SG4 run on monoclinic Au3Pt [C2/m], biaxially strained by +2.4% in the (001) plane, cell otherwise fixed (remark: doubtful: the average over energy may be far from the value at the Fermi level itself, and can even change the other way) finished: electronic density of states near the Fermi level (within about 0.2 eV) = 0.418 states/eV per atom
r²SCAN-L run on TaNi2Cu [I4/mmm], on the lattice of HfNi2Cu finished: electronic density of states near the Fermi level (within about 0.2 eV) = 0.901 states/eV per atom, Fermi velocity averaged over the Fermi surface = 1.625 10⁵ m/s, largest local spin magnetic moment μ_spin = 0.003 Bohr magnetons
optB88-vdW+U run on Sr6AlFeO2 [Fm-3m], -1.5% uniaxial strain along [111], other dimensions held finished: electronic density of states near the Fermi level (within about 0.2 eV) = 1.208 states/eV per atom, spin polarization around the Fermi energy = -62.11 %, largest local spin magnetic moment μ_spin = 3.547 Bohr magnetons
DFT (r2SCAN) run on hexagonal GaCuMn [P63/mmc], biaxially strained by +2.4% in the (11-20) plane, cell otherwise fixed finished: electronic density of states near the Fermi level (within about 0.2 eV) = 0.486 states/eV per atom, spin polarization around the Fermi energy = -53.24 %, largest local spin magnetic moment μ_spin = 3.934 Bohr magnetons, ΔE vs. the undeformed cell = 11.36 meV atom⁻¹, direction-averaged in-plane stress σ_ip (positive for tension) = 5.042 GPa
hybrid DFT (HSE06) run on orthorhombic AlV2 [Cmcm], P = 3 GPa finished: electronic density of states near the Fermi level (within about 0.2 eV) = 0.544 states/eV per atom
PBEsol+SOC run on monoclinic ZrYBa2O6 [C2/m] finished: electronic density of states near the Fermi level (within about 0.2 eV) = 1.046 states/eV per atom
WC run on hexagonal PdPtY2P2 [P-6m2] finished: electronic density of states near the Fermi level (within about 0.2 eV) = 0.389 states/eV per atom
r²SCAN+SOC run on orthorhombic AgRu2W [Ama2], at the lattice parameters of WRu2Ir finished: electronic density of states near the Fermi level (within about 0.2 eV) = 0.736 states/eV per atom
DFT (r2SCAN) run on orthorhombic Cu2GeS2Se [Imm2], -0.5% equibiaxial strain in (001) finished: electronic density of states near the Fermi level (within about 0.2 eV) = 0.036 states/eV per atom, ΔE vs. the undeformed cell = 0.282 meV atom⁻¹, direction-averaged in-plane stress σ_ip (positive for tension) = -0.480 GPa
DFT (r2SCAN) run on tetragonal Zn2TiSi [P4/mmm] finished: electronic density of states near the Fermi level (within about 0.2 eV) = 0.275 states/eV per atom, Fermi velocity averaged over the Fermi surface = 6.665 10⁵ m/s
r²SCAN-L run on cubic Au2LiSi [Fm-3m] finished: electronic density of states near the Fermi level (within about 0.2 eV) = 0.266 states/eV per atom, Fermi velocity averaged over the Fermi surface = 9.279 10⁵ m/s
DFT (PBEsol) run on tetragonal MoNb2Hf [P4/mmm] finished: electronic density of states near the Fermi level (within about 0.2 eV) = 1.197 states/eV per atom, Fermi velocity averaged over the Fermi surface = 4.267 10⁵ m/s, Voigt–Reuss–Hill shear modulus = 52.14 GPa, E_Hill = 141.9 GPa, C11 = 292.0 GPa, C12 = 114.2 GPa
SOGGA run on Nb3Ga2 [P4/mbm] finished: electronic density of states near the Fermi level (within about 0.2 eV) = 0.410 states/eV per atom
TPSS run on cubic Nb2Ti [Fd-3m], at the lattice parameters of TiW2 finished: electronic density of states near the Fermi level (within about 0.2 eV) = 1.884 states/eV per atom
HSEsol run on hexagonal AuYSi [P63mc] finished: electronic density of states near the Fermi level (within about 0.2 eV) = 0.407 states/eV per atom
LDA (VWN) run on hexagonal Al2RhTi [P-6m2] finished: electronic density of states near the Fermi level (within about 0.2 eV) = 0.829 states/eV per atom, Fermi velocity averaged over the Fermi surface = 3.309 10⁵ m/s